DFT results

Calculations on post-perovskite F3MgNa with DFT-HSE06 yield a theoretical bandgap energy of 9.26 eV. Calculations on the silver vanadium oxide Ag3VO4 [I-42m] with DFT-HSE06 yield a theoretical bandgap energy of 2.02 eV. Calculations on LiPH2S2 [C2/m] with DFT-HSE06 yield a theoretical bandgap energy of 3.62 eV. With DFT-HSE06, we obtain for elpasolite AlH6LiNa2 a theoretical bandgap energy of 3.79 eV. With DFT-r2SCAN, we obtain for the niobium rhodium boride NbRh2B2 [P4/mbm] a theoretical bandgap energy of 0.00 eV. With DFT-HSE06, we obtain for Br4Sb2Zn5 [C2] a theoretical bandgap energy of 1.99 eV. Calculations on the sodium silver bromide NaAgBr2 [P4/mmm] with DFT-HSE06 yield a theoretical bandgap energy of 2.37 eV. With DFT-HSE06, we obtain for type-I clathrate Ge19I4Sb4 a theoretical bandgap energy of 1.70 eV. When Ge19I4Sb4 (phase not stated) is measured, the band gap is 1.16 eV (298 K). With DFT-r2SCAN, we obtain for ClIZn [I2_12_12_1] a theoretical bandgap energy of 3.81 eV. With DFT-HSE06, we obtain for ilmenite-type O3TiZn a theoretical bandgap energy of 4.77 eV. In the lab, O3TiZn (R-3) shows a band gap of 3.1 eV. With DFT-HSE06, we obtain for AsCsSe2 [P2_1/c] a theoretical bandgap energy of 2.49 eV. With DFT-r2SCAN, we obtain for AcO4P [I4_1/a] a theoretical bandgap energy of 6.34 eV. Calculations on C4Ca3N4Ru [P1] with r²SCAN+rVV10 yield a theoretical bandgap energy of 1.46 eV. With DFT-HSE06, we obtain for GePbSe4Sr [Ama2] a theoretical bandgap energy of 2.22 eV. Calculations on Hg2I2ClF [Cm] with DFT-HSE06 yield a theoretical bandgap energy of 2.88 eV. With DFT-HSE06, we obtain for In2GeSiO6 [C2] a theoretical bandgap energy of 3.26 eV. With DFT-HSE06, we obtain for Na2CaTa2O7 [I4/mmm] a theoretical bandgap energy of 3.62 eV. With DFT-HSE06, we obtain for CF6Mg6O [Fm-3m] a theoretical bandgap energy of 2.70 eV. With r²SCAN+U, we obtain for the cobalt vanadium oxide CoVO4 [R-3] a theoretical bandgap energy of 1.78 eV. With DFT-HSE06, we obtain for the beryllium zirconium fluoride Be2ZrF8 [I-4] a theoretical bandgap energy of 8.04 eV. Calculations on the sodium aluminum telluride NaAlTe2 [I4/mcm] with G0W0 with spin-orbit coupling yield a theoretical bandgap energy of 2.55 eV. Calculations on Mg3Al2C2 [R-3m] with DFT-r2SCAN yield a theoretical bandgap energy of 0.00 eV. Calculations on the Pt-Ga compound Pt2Ga [Fm-3m] with DFT-r2SCAN yield a theoretical bandgap energy of 0.00 eV. With DD-r²SCANH with spin-orbit coupling, we obtain for I2OSr2 [Ibam] a theoretical bandgap energy of 5.19 eV.